crystal & symmetry & case & method & result \\
\hline
InAgCu2 & P4/mmm & - & PET-MAD-S 1.6 (machine-learned potential) & Hill-averaged shear modulus G_H 31.20 GPa; polycrystalline Young's modulus (Hill) 85.03 GPa; ω_max(Γ) of the simulation cell 184.5 cm⁻¹ \\
BaSrCl4 & P4/mmm & 1 + 1 superlattice & PET-MAD-S 1.6 (machine-learned potential) & Hill-averaged shear modulus G_H 13.52 GPa; polycrystalline Young's modulus (Hill) 35.99 GPa; VRH Poisson's ratio 0.331; polycrystalline longitudinal sound velocity 4.017 km/s; isotropic aggregate V_S 2.021 km/s; Debye temperature from elastic constants 215.6 K \\
Zn2SeTe & P3m1 & - & Stillinger-Weber (force field) & Hill-averaged shear modulus G_H 32.72 GPa; polycrystalline Young's modulus (Hill) 86.15 GPa; elastic modulus C11 132.3 GPa; elastic modulus C12 63.29 GPa; elastic modulus C13 49.15 GPa; elastic modulus C33 118.8 GPa \\
ordered Sc0.5Al0.25Ga0.25N & P4/mmm & 1 + 1 superlattice & SevenNet-0 (machine-learned potential) & Hill-averaged shear modulus G_H 139.1 GPa; polycrystalline Young's modulus (Hill) 344.1 GPa; elastic modulus C11 434.1 GPa; elastic modulus C12 127.5 GPa; elastic modulus C13 115.2 GPa; elastic modulus C33 382.2 GPa \\
Ga2SbAs & P-4m2 & 3 + 3 superlattice & PET-OMAD-S (machine-learned potential) & Hill-averaged shear modulus G_H 30.55 GPa; polycrystalline Young's modulus (Hill) 77.37 GPa; VRH Poisson's ratio 0.266; empirically predicted hardness H_V 4.613 GPa; polycrystalline longitudinal sound velocity 4.188 km/s; isotropic aggregate V_S 2.363 km/s \\
Sn2Cu2CeLa & P-6m2 & 2 + 2 superlattice & SevenNet-0 (machine-learned potential) & Hill-averaged shear modulus G_H 21.26 GPa; polycrystalline Young's modulus (Hill) 57.11 GPa \\
Ag2YInTe4 & I-4 & 1 + 1 superlattice & PET-OMat-S (machine-learned potential) & Hill-averaged shear modulus G_H 7.65 GPa; polycrystalline Young's modulus (Hill) 21.37 GPa; ω_max(Γ) of the simulation cell 173.7 cm⁻¹; VRH Poisson's ratio 0.396; polycrystalline longitudinal sound velocity 2.897 km/s; isotropic aggregate V_S 1.200 km/s \\
MgSrCa2Si2 & P21/c & 2 + 2 superlattice & PET-OMat-S+D3(BJ) (machine-learned potential) & Hill-averaged shear modulus G_H 16.29 GPa; polycrystalline Young's modulus (Hill) 42.54 GPa; VRH Poisson's ratio 0.305; polycrystalline longitudinal sound velocity 4.664 km/s; isotropic aggregate V_S 2.469 km/s; Debye temperature from elastic constants 278.4 K \\